First-principles data

crystal & symmetry & method & result \\
\hline
SnZrS3 & Pnma & r2SCAN+rVV10 & m*_DOS (electrons) 2.8 m_0; effective density of states in the conduction band at room temperature 1.2e+20 cm^-3; energy difference between the first and second conduction bands 0.00 eV; effective mass (holes) 0.83 m_0; density-of-states mass md* for holes 1.2 m_0; valence-band effective DOS at room temperature 3.5e+19 cm^-3 \\
barium plutonate (BaPuO3) & Pm-3m & r2SCAN shifted to the HSE06 gap & direct absorption edge (α = 10 μm⁻¹) 4.36 eV; 589 nm absorption coefficient due to k-conserving transitions 0.00 per μm; ideal solar cell efficiency η (thickness L = 0.5 μm, direct absorption) 0.0 % \\
Bi2Ga3 & R-3c & r2SCAN+rVV10 & reflectance dip wavelength 690 nm; reflectance at the local minimum of the reflection spectrum 65 % \\
Pd2NdGe & Pnma & r²SCAN & spectral width of the hyperbolic regime 0.00 eV; interband ε2 averaged over 800–2500 nm 32 \\
Ca4Th3UN8 & R-3m & r²SCAN & average atomic basin volume of calcium from Bader analysis 12.9 Å³; average atomic basin volume of thorium from Bader analysis 19.1 Å³; average atomic basin volume of uranium from Bader analysis 17.1 Å³; average atomic basin volume of nitrogen from Bader analysis 16.9 Å³ \\
Ta2V3Pt & P63/mmc & r²SCAN & interband ε2 averaged over 800–2500 nm 50 \\
Li4O18 & P21/c & r2SCAN shifted to the HSE06 gap & refractive index at 589 nm for light polarized at 53° to a 0.49; RI at 589 nm (32° from the c axis) 0.72; refractive index along the b axis at 589 nm 0.76 \\
RhSbBr6 & C2 & r2SCAN+rVV10 shifted to the HSE06 gap & RI at 589 nm (46° from the c axis) 2.65; refractive index along the b axis at 589 nm 2.76; refractive index at 589 nm for light polarized at 26° to a 2.80 \\